Calculated properties

[DFT-r2SCAN] V₅RuGa₂ (#115): reflectivity (450 nm) = 60 %, reflectivity (550 nm) = 59 %, reflectivity (633 nm) = 61 %, reflectivity (650 nm) = 61 %
[DFT-r2SCAN] CaPd₁₂ (#191): reflectivity (450 nm) = 57 %, reflectivity (550 nm) = 59 %, reflectivity (633 nm) = 63 %, reflectivity (650 nm) = 65 %
[DFT-r2SCAN] LuRu (#221): reflectivity (450 nm) = 36 %, reflectivity (550 nm) = 41 %, reflectivity (633 nm) = 37 %, reflectivity (650 nm) = 38 %
[DFT-r2SCAN] cubic Laves phase UOs₂: reflectivity (450 nm) = 59 %, reflectivity (550 nm) = 61 %, reflectivity (633 nm) = 64 %, reflectivity (650 nm) = 65 %
[DFT-r2SCAN] AgAu₃Zn₄ (#166): reflectivity (450 nm) = 63 %, reflectivity (550 nm) = 63 %, reflectivity (633 nm) = 72 %, reflectivity (650 nm) = 77 %
[DFT-r2SCAN] La₂IrAg (#62): reflectivity (450 nm) = 49 %, reflectivity (550 nm) = 49 %, reflectivity (633 nm) = 49 %, reflectivity (650 nm) = 50 %
[r²SCAN+rVV10] La₄Bi₄O₃S₈F (#121): reflectivity (450 nm) = 40 %, reflectivity (550 nm) = 38 %, reflectivity (633 nm) = 36 %, reflectivity (650 nm) = 35 %
[DFT-r2SCAN] Hf₃RhC (#63): reflectivity (450 nm) = 47 %, reflectivity (550 nm) = 51 %, reflectivity (633 nm) = 54 %, reflectivity (650 nm) = 54 %